At the PBEsol on HSE06 geometries level, the H_i defect in theta-Al2O3 (charge 0, spin 1/2, about Cs symmetry, nucleus: H with 1 O at 1.52 Å, part of the defect and with the most spin) (remark: this charge is never the stable one) shows an isotropic ¹H hyperfine coupling a of 847 MHz, an axial ¹H hyperfine coupling b (A∥ = a + 2b) of 7.90 MHz and a net spin on the atom (in its Voronoi cell) of 0.499 electrons.
According to r2SCAN+rVV10, HfCp(NMe2)3 adsorbed on Si(111), with one CH3 on each top Si atom (coverage 0.87 × 10¹⁴ cm⁻², molecular state) has a shortest nonbonded distance from adsorbate H to surface H of 2.22 Å, a largest change in Hf-C bond length on adsorption of -0.070 Å, a largest change in Hf-N bond length on adsorption of 0.028 Å and a largest change in C-N bond length on adsorption of -0.011 Å.
At the HSE06 at r2SCAN's lattice level, a V_C-H_i pair in cubic diamond (C) (charge -1, C3v symmetry, local vibrational mode: the highest of 2, mainly a stretch of C-H) shows a harmonic wavenumber of 3110 cm-1.
At the r2SCAN with semicore states level, an O atom (bonded to 2 Ga and 2 Zn at 1.88 to 2.12 Å) in amorphous multicomponent oxide with In, Ga and Zn cations in a mole ratio of 2:1:2 (quenched sample no. 2, free of defects) (remark: such values missed their lab check; a learned potential made the glass) shows a quadrupole coupling C_Q of ¹⁷O of -3.03 MHz.
At the DFT-PBEsol level, the As_Si defect in 3C-SiC (net charge +1 e) shows an on-site force constant of As (in any direction) of 27.3 eV/Å².
According to scalar-relativistic r2SCAN, a free pair of neutral manganese and gold atoms (most stable electronic state found, plus sign indicates excess positive charge on the Au side) has a dipole moment (0.7 Å apart) of -2.13 D, a dipole moment (0.8 Å apart) of -1.98 D, a dipole moment (0.9 Å apart) of -1.98 D, a dipole moment (1 Å apart) of -2.00 D, a dipole moment (1.1 Å apart) of -1.95 D and a dipole moment (1.2 Å apart) of 1.04 D.
At the r2SCAN ΔSCF on r2SCAN+rVV10 geometries level, a surface C atom (bonded to 3 H, and to N of the adsorbate; 1.1 Å above the adsorbate-free surface's top heavy atom) beside reacted NF3 (split into CH3F2N (with CH3 from the slab, with no bond to the surface) and F (on Si)) on α-cristobalite SiO2(101) with a surface Si–CH3 density of 4.9 nm⁻² (areal coverage of 0.61 per square nanometer) (remark: its lab check passed, but had no case like this; other products may be lower) shows a core-level C 1s binding energy (from the vacuum level of the adsorbate-free surface, calibrated to one measured line) of 291.28 eV.
At the RPBE//rev-vdW-DF2 level, the reaction H2* → 2 H* on Ru(0001) precovered with 1.3 chd per nm² (1.59 nm² cell, chd: 1,3-cyclohexadiene) (remark: the search may have missed a lower arrangement of the layer) shows an activation barrier from the adsorbed reactant of 0.13 eV, a reverse activation barrier from the separately adsorbed products of 0.78 eV and an energy of the transition state relative to the gas-phase reactant of -0.13 eV.
According to DFT (r2SCAN), (111) cleavage through a layer of substitutional Zn on Cu sites in Cu (Fm-3m, #225) (zinc sheet concentration 4.52/nm², equivalent to 1 in every 4 primitive planar cells, neutral supercell, split at an interlayer distance of 2.06 Å) has a rigid separation energy (rigidly separated, far apart) of 2.966 J/m².
According to r2SCAN-D4//ωB97X-D3(BJ), the gas-phase dissociative ionization e⁻ + AsCl2(NEtMe) → AsCl2⁺ + NEtMe + 2 e⁻ (remark: not checked against measurements) has a thermochemical threshold energy at 0 K of 10.98 eV.
According to harmonic transition-state theory on r2SCAN+rVV10//rev-vdW-DF2, CH2CCH2* dissociation to CH2CCH* + H* at the (111) surface of molybdenum (remark: the same calculation in rev-vdW-DF2 missed its lab check on barriers) has a log10 of the forward rate constant in s⁻¹ (200 °C) of 11.8, a log10 of the forward rate constant in s⁻¹ (300 °C) of 12.0, a log10 of the forward rate constant in s⁻¹ (400 °C) of 12.1, a log10 of the backward rate constant in s⁻¹ (300 °C, per site at unit coverages) of 3.0 and a log10 of the reaction probability per collision from the gas (300 °C) of 0.0.
According to DD-RSH-CAM, the Zn_Ti defect in TiZrPb2O6 (R3m, #160) (remark: this charge state isn't settled) has a distance from the Zn atom to its nearest neighbour, O (charge +2) of 1.95 Å, a displacement of the Zn atom from the lattice site (charge +2) of 0.20 Å, a distance from the Zn atom to its nearest neighbour, O (charge -2) of 2.04 Å and a displacement of the Zn atom from the lattice site (charge -2) of 0.02 Å.
According to HSE06 (partly with r2SCAN force constants) + T-matrix and Boltzmann transport, the Be_Ga defect in GaInZnO4 (R3m, #160) (ordered approximant, net defect charge -1 e, 1×10²⁶ defects/m³, e-ph scattering omitted) (remark: the same calculation in r2SCAN missed its lab check on dopants that give free carriers; the defect's scattering is probably a little low; the real, disordered material conducts heat much less well) has a mean phonon-defect scattering rate from the force-constant change alone (0.5 THz) of 0.020 ns⁻¹, a mean phonon-defect scattering rate from the force-constant change alone (1 THz) of 0.26 ns⁻¹, a mean phonon-defect scattering rate from the force-constant change alone (1.5 THz) of 1.3 ns⁻¹, a mean phonon-defect scattering rate from the force-constant change alone (2 THz) of 5.6 ns⁻¹, a mean phonon-defect scattering rate from the force-constant change alone (3 THz) of 50 ns⁻¹ and a mean phonon-defect scattering rate from the force-constant change alone (4 THz) of 72 ns⁻¹.
At the PBEsol on rescaled r2SCAN geometries level, the bound I–vacancy pair, with the vacancy on the N site, in TiN (Fm-3m, #225) (I coordination: 6 Ti + 12 N) (remark: not checked against measurements; the small cell strains the interstitial, raising its energy; the small cell strains the trapped impurity, raising its energy) shows a binding energy of interstitial I to the vacancy (positive if they attract, without zero-point energy) of 6.25 eV and a binding energy of interstitial I to the vacancy (positive if they attract, with zero-point energy from r2SCAN) of 6.25 eV.
According to DFT-PBEsol, Al_Mo at the (114)[1-10] symmetric tilt grain boundary in C11b MoSi2 (1 solute atom per 0.81 nm²) (remark: not checked against measurements) has a segregation energy from a substitutional site in bulk MoSi2 (negative if bound) (most stable site) of -1.64 eV.
At the ωB97X-D3(BJ) level, gaseous GeH2(OH)2⁺ (doublet, cation of: dihydroxygermane) shows a Hirshfeld charge on the Ge atom of 0.69 e, a Hirshfeld charge on each lone H on the central Ge of 0.03 e, a Hirshfeld charge on each hydroxo ligand of 0.12 e, a Hirshfeld spin population on the Ge atom of 0.00, a Hirshfeld spin population on each lone H on the central Ge of 0 and a Hirshfeld spin population on each hydroxo ligand of 0.50.
According to r2SCAN+rVV10, a slab model of the orthorhombic Pca21 HfO2 (111) surface (free-standing, 4 cation layers) (polarization along c, 1 F⁻ adsorbed on the positive surface and 1 O replaced by F on the negative surface per 45 Å² cell) (remark: not checked against measurements) has a mean bond length of F bound to 2 cations (at the polarization's negative face) of 2.16 Å, a mean Bader charge of F bound to 2 cations (at the polarization's negative face) of -0.78 e, a mean bond length of O bound to 2 cations (at the polarization's negative face) of 1.99 Å, a mean Bader charge of O bound to 2 cations (at the polarization's negative face) of -1.27 e, a mean bond length of O bound to 3 cations (at the polarization's negative face) of 2.14 Å and a mean Bader charge of O bound to 3 cations (at the polarization's negative face) of -1.33 e.
According to hybrid DFT (HSE06), H_i near the a-HfO2/a-InGaZnO4 interface (host a-HfO2, depth from interface 2: 3.7 Å, bonded neighbors: 1 O at q = +1, 2 Hf at q = -1) (remark: one site in one model; one charge is only metastable; its depth differs with its charge; this method missed its lab check; includes rebonding) has a mass-weighted displacement ΔQ between the charge states (+1/-1) of 8.3 amu^½ Å.
According to r2SCAN+rVV10, the reaction O-H* + MoCl5 → O-MoCl4* + HCl at a full inhibitor layer of ethanol (bound by EtOH + OH* → C2H5O* + H2O; 5.6 per nm²), less one molecule per cell, on Cu2O(100) with 5.6 bridging OH per 100 Å² (model for the native oxide on copper) (simulation cell cross-section 1.43 nm²) (remark: not checked against measurements; the separated products may be too high) has a reaction energy (from the separated reactants to the separated products) of -1.24 eV.
According to B3LYP-D4/C-PCM, the first transition state (TS1) for aqueous Si-O scission in the SiO2 model cluster Si(OH)3-OSiF3 by HF in the presence of H3O⁺ (3 further explicit waters, etchant at 1 mol/L, its parts already together, associative path; at this point: Si-F forms and H transfer) has a Si-O distance (bond to the leaving group) of 1.673 Å, a magnitude of the imaginary frequency of 193 cm-1, a Si-F distance (forming bond) of 2.245 Å and an angle between the forming bond and the bond to the leaving group of 179 degrees.
According to DFT (r2SCAN), a Ga atom (bonded to 4 O; 3.51 Å from the defect) at interstitial H (charge +1; as a hydroxyl; nearest metals Zn at 2.3 Å, Ga at 2.4 Å, Ga at 2.7 Å, Zn at 2.8 Å and Zn at 3.2 Å) in amorphous multicomponent oxide with In, Ga and Zn cations in a mole ratio of 1:1:4 (remark: such values missed their lab check; a learned potential made the glass; includes a lasting rearrangement of the glass) has a quadrupole coupling C_Q of ⁷¹Ga of -13.6 MHz and a field-gradient asymmetry η of 0.38.
According to DFT (r2SCAN), N_i diffusion in Pd (Fm-3m, #225) (highest saddle point along the three-dimensional migration path, N with 3 Pd in its first coordination shell) (remark: run without spin, though r2SCAN would give the crystal moments) has a vibrational energy ħω of N in the fixed host (lower of two modes across the path) of 79 meV and a vibrational energy ħω of N in the fixed host (higher of two modes across the path) of 80 meV.
According to ωB97M-V//ωB97X-D3(BJ), the gas-phase dissociation Cu(OH)(dmap)⁺ → Cu(OH) + dmap⁺ (rearranged) (dmap: 1-dimethylamino-2-propoxo) (remark: not checked against measurements; a ground state's spin is unsure; the ion is at best metastable) has a dissociation energy at 0 K of -0.23 eV.
According to RPBE ΔSCF on r2SCAN+rVV10 geometries, a surface Al atom (bonded to 6 Ru and 2 Al, and to F of the adsorbate; level with the adsorbate-free surface's top heavy atom; one of 2 alike) beside reacted MoF6 (split into F5Mo (on Al and Ru) and F (on Al and Ru)) on clean (110)-oriented RuAl surface (areal coverage of 1.00 per square nanometer) (remark: its lab check passed, but had no case like this; its calibration, in a metal, may not carry over; other products may be lower) has a core-level Al 2p3/2 binding energy (from the Fermi level, calibrated to one measured line) of 72.45 eV.